First-principles data

We ran r2SCAN on SnIn2O5 (Cmcm) and found that its electron effective mass along the c axis is 0.22 m_e, its effective electron mass in the b direction is 0.24 m_e and its electron effective mass along the a axis is 0.25 m_e.

When Be2MgF6 (C2/c) is calculated with r2SCAN, the electron effective mass at 4° from c* is 0.61 m_e, the electron m* at 4° relative to the a axis is 0.62 m_e and the effective electron mass in the b direction is 0.64 m_e.

When C8H5ClN2O6 (P-1) is calculated with r²SCAN+rVV10, the conduction-band effective mass at 5° to the b direction is 4.2 m_e and the electron m* at 2° relative to the a axis is 15 m_e.

We ran r²SCAN+U on Mn2SO6H2 (C2/c) and found that its electron effective mass along [10−1] is 0.51 m_e and its effective electron mass m*_e (⊥ to that direction) is 0.49 m_e.